Calculations on Pd3Cu in Pmmm with GGA-PBE yield an average DOS within approximately ±0.2 eV of the Fermi level of 1.440 states/eV per atom and an average Fermi velocity of 2.274 10⁵ m/s.
Calculations on In2AlP3 in I-4m2, no. 119 with GW (G0W0 from PBE) yield a calculated minimum vertical band gap of 1.791 eV.
Calculations on LaSVO6 in C2/c, no. 15 with PBE+U yield a cell volume per atom of 12.2 Å3/atom.
With MACE-MPA-0 (machine-learned potential), we obtain for Ni3Au3Sn2 in Pm, no. 6 (+0.5% biaxial strain in the (001) plane) a cell volume per atom of 16.3 Å3/atom.